Calculated properties

| Crystal | Case | Theory | Remark | Result |
|---|---|---|---|---|
| monolayer GeS (SnS type) | at +4% strain along the zigzag axis with the other axis held, relaxed from a polar start | HSE06 on r2SCAN+rVV10 geometries | not checked against measurements | valence band maximum relative to the vacuum above (at Γ) -5.576 eV; conduction band minimum relative to the vacuum above (at 0.77 of the way from Γ to Y) -3.012 eV |
| bilayer ZrSe₂ (antiparallel, AbC AcB stacking) | under a vertical pressure of 1 GPa, sites lettered from the bottom, anions in capitals | DFT-LDA | not checked against measurements; rough, as the gap is nearly or fully closed | valence band maximum relative to the vacuum above -5.544 eV; conduction band minimum relative to the vacuum above -5.411 eV |